crystal; symmetry; method; remark; formation energy per atom [eV/atom]
Ge2SnTe2S2; Cm; DFT (PBEsol); -; -0.18
ordered GdP₀.₇₅Sb₀.₂₅; Cmmm; HSE06 hybrid DFT; -; -1.60
Ca2IrAgC; P4/mmm; DFT-LDA; doubtful: it includes the strain energy of another functional's geometry; -0.25
V₄MoSc; F4̄3m; r²SCAN+rVV10; doubtful: it includes the strain energy of another functional's geometry; 0.14
ScLa₂Ge₂; Immm; HSE06 hybrid DFT; -; -0.87
GaPtBa; P6₃/mmc; vdW-DF2; -; -0.94
GaAlNi₄Hf₄Sb₂; I4̄; r2SCAN meta-GGA; -; -0.71
GaAgZr; Amm2; WC; doubtful: it includes the strain energy of another functional's geometry; -0.39
CuAuZr₂; P4/mmm; OFR2; -; -0.30
ordered Zr₀.₇₅Hf₀.₂₅N; Pmm2; mBEEF; doubtful: it includes the strain energy of another functional's geometry; -1.81
Ti5Pt3; P-4m2; BLYP; doubtful: it includes the strain energy of another functional's geometry; -0.81
Ti4AgAl3; Pmmm; DFT (PBEsol); -; -0.31